r²SCAN+SOC run on Ag₂SiSe₃ (Cmc2₁), electrons finished: S at carrier concentration 1e+18 cm⁻³ and T = 900 K = -411 uV/K, S at carrier concentration 1e+19 cm⁻³ and T = 900 K = -227 uV/K, S at carrier concentration 1e+20 cm⁻³ and T = 900 K = -89 uV/K
HSE06+SOC run on barium disulfide (C2/c), holes finished: S at carrier concentration 1e+18 cm⁻³ and T = 900 K = 802 uV/K, S at carrier concentration 1e+19 cm⁻³ and T = 900 K = 604 uV/K, S at carrier concentration 1e+20 cm⁻³ and T = 900 K = 406 uV/K, S at carrier concentration 1e+21 cm⁻³ and T = 900 K = 212 uV/K